First-principles data

We ran r²SCAN ΔSCF on r²SCAN+rVV10 geometries on a C atom (in C8H8O2Ru; bonded to H, 2 C and Ru; one of 4 alike) of reacted tricarbonyl(1,3-cyclohexadiene)ruthenium (split into C8H8O2Ru (on W) and CO (on W)) on clean W(110) (adsorbed at a surface density of 0.88 × 10¹⁴ per cm²) (remark: its lab check passed, but had no case like this; other products may be lower) and found that its core-level C 1s binding energy (from the Fermi level, calibrated to one measured line) is 283.68 eV.
We ran r²SCAN+rVV10 on the etch step (*N)2SiF2 + MeOH(g) → (*N)SiF2(OCH3) + *NH (MeOH breaking the Si-N back bond; once the site has reacted with 1 HF; the site also has a dative bond to *NH2) on β-Si3N4(0001) with NH2 and NH coverages of 6.0 and 6.0 nm⁻² (1.50 nm² supercell) (remark: not checked against measurements) and found that its adsorption energy before reaction (negative if bound) is -0.62 eV.
When gas-phase ligand exchange between SiH(CH3)3 and Zn(C2H5)2 to form Si(CH2CH3)(CH3)3 and ZnH(C2H5) is calculated with transition-state theory with Eckart tunneling on PW6B95-D3(BJ)//ωB97X-D3(BJ) (remark: not checked against measurements), the log10 of the rate constant in cm³ molecule⁻¹ s⁻¹ (100 °C, high-pressure limit) is -35.2, the log10 of the rate constant in cm³ molecule⁻¹ s⁻¹ (200 °C, high-pressure limit) is -31.1, the log10 of the rate constant in cm³ molecule⁻¹ s⁻¹ (300 °C, high-pressure limit) is -28.3 and the log10 of the rate constant in cm³ molecule⁻¹ s⁻¹ (400 °C, high-pressure limit) is -26.4.
When a surface Hf atom (bonded to 6 O, and to O of the adsorbate; 1.3 Å below the adsorbate-free surface's top heavy atom; one of 2 alike) beside reacted HCOOH (split into CHO2 (on Hf) and H (on O)) on pristine monoclinic HfO2(-111) (adsorbed at a surface density of 0.76 × 10¹⁴ per cm²) is calculated with HSE06 ΔSCF on r²SCAN+rVV10 geometries (remark: its lab check passed, but had no case like this; other products may be lower; less sure for a transition metal in a compound), the core-level Hf 4f7/2 binding-energy shift (relative to the substrate's own line) is 0.12 eV.
We ran PBEsol ΔSCF on r²SCAN+rVV10 geometries on a C atom (in C5H7O2; bonded to 3 H and C; one of 2 alike) of reacted acetylacetone (enol) (split into C5H7O2 (on Mg) and H (on O)) on bare MgO(100) (coverage 0.71 per nm²) (remark: not checked against measurements; other products may be lower) and found that its core-level C 1s binding-energy shift (relative to C bonded to 3 H and C in gaseous Hacac, 1.49 Å from its heavy neighbour) is -1.69 eV.
When an In atom (neighbours O at 2.07, 2.14, 2.20 and 2.21 Å; H at 1.81 Å; nearest metal Zn at 2.94 Å; 1.81 Å from the defect) at interstitial H (charge -1; as H on metal; nearest metals In at 1.8 Å, Zn at 2.3 Å, Zn at 2.6 Å, Zn at 2.7 Å and In at 3.2 Å) in amorphous ternary oxide containing indium and zinc in a mole ratio of 1 to 1 is calculated with r²SCAN (remark: not checked against measurements; a learned potential made the glass; usually not the lowest form at this charge; without the cell's charged background, about 0.2 eV higher per unit of positive charge; with the core hole its sign may differ), the initial-state In 1s binding-energy shift (relative to its element's mean in the defect-free film) is -0.36 eV and the initial-state In 1s binding-energy shift (relative to the same atom without the defect) is -0.61 eV.
We ran harmonic transition-state theory on optB88-vdW//rev-vdW-DF2 on hydrogen loss from adsorbed SiHCl2 (SiHCl2* → SiCl2* + H*) on the Mo/Si-terminated (110) slab of tetragonal MoSi2 (remark: the same calculation in rev-vdW-DF2 missed its lab check on barriers) and found that its log10 of the forward rate constant in s⁻¹ (200 °C) is 9.3, its log10 of the forward rate constant in s⁻¹ (300 °C) is 10.1, its log10 of the forward rate constant in s⁻¹ (400 °C) is 10.7 and its log10 of the backward rate constant in s⁻¹ (300 °C, per site at unit coverages) is 10.8.
When the gas-phase abstraction reaction of H atoms with SiCl(CH3)3 to give SiCl(CH2)(CH3)2 and H2 is calculated with r²SCAN-D4//ωB97X-D3(BJ) (remark: the same calculation in ωB97M-V missed its lab check on activation energies), the activation enthalpy at 298 K (from separated reactants, doublet path) is 9.9 kJ/mol.
We ran LDA on r²SCAN+rVV10 geometries on Ta substituting for Hf at the 180° domain wall on (010) in ferroelectric orthorhombic (Pca2_1) Hf0.5Zr0.5O2 (tetragonal distortion pattern retained, polar layers in registry, cations ordered in alternating (001) planes, q = +1, defect at fractional coordinates (0, 0, 0) of the nonpolar parent, 53 Å² of wall per defect, wall migration without O atoms leaving their cation tetrahedra) (remark: not checked against measurements; uncorrected for its images' field, which can attract the wall) and found that its barrier for the wall to step through the defect (easier direction) is 0.255 eV, its barrier for the wall to step through the defect (harder direction) is 0.305 eV, its highest overall climb for the wall to pass the defect (easier direction) is 0.274 eV and its highest overall climb for the wall to pass the defect (harder direction) is 0.305 eV.
We ran HSE on Co replacing Ge (Co_Ge) in GeSi3 (#115) (ordered phase of the alloy) (remark: this method missed its lab check on levels) and found that its zero phonon line (hole capture at charge -1) is 0.49 eV, its relaxation energy (hole capture at charge -1) is 0.11 eV, its mean phonon energy (hole capture at charge -1) is 29 meV, its lower bound on the Huang Rhys factor (hole capture at charge -1) is 3.7, its classical barrier to nonradiative capture (hole capture at charge -1) is 0.33 eV and its emission peak if radiative (hole capture at charge -1) is 0.38 eV.
We ran rev-vdW-DF2 on a layer of CH3CH(CH3)O adsorbed on the silicon/titanium-terminated (131) face of TiSi2 in the C54 structure (indexed with a < b < c) (1.11 nm² surface supercell) and found that its work function (0.9 per nm²) is 4.14 eV, its mean Bader charge per adsorbate (0.9 per nm²) is -0.52 e, its work function (1.8 per nm²) is 3.98 eV, its mean Bader charge per adsorbate (1.8 per nm²) is -0.52 e, its work function (2.7 per nm²) is 3.86 eV and its mean Bader charge per adsorbate (2.7 per nm²) is -0.52 e.
We ran rev-vdW-DF2 on the surface reaction SiH3CH2CHCH2* → SiH2CH2CHCH2* + H* on the Si-terminated MnP-type RhSi(011) surface (axes b < a < c) (remark: not checked against measurements) and found that its reaction energy (each species adsorbed separately) is -1.17 eV.